{"compound": "trinickel silicide", "space_group": "Pm-3m", "system": "neutral Ni vacancy, referenced to elemental Ni", "method": "r2SCAN+rVV10 on rescaled r2SCAN geometries", "remark": "not checked against measurements", "energy of formation [eV]": 1.67}
{"compound": "Ni2Al3", "space_group": "P-3m1", "system": "neutral Ni vacancy, referenced to elemental Ni", "method": "RPBE on rescaled r2SCAN geometries", "remark": "not checked against measurements", "energy of formation [eV]": 1.93}